Simulation summary

## Mg<sub>2</sub>NiIn intermetallic in P6<sub>3</sub>/mmc, no. 194
DFT (r2SCAN) results
mean Bader basin volume (Mg): 7.3 Å³
mean Bader basin volume (Ni): 30.1 Å³
mean Bader basin volume (In): 28.6 Å³

## CsGe<sub>2</sub>Cl<sub>5</sub> in I4/mcm, no. 140
r²SCAN+rVV10 results
mean Bader basin volume (Cs): 35.8 Å³
mean Bader basin volume (Ge): 18.7 Å³
mean Bader basin volume (Cl): 30.8 Å³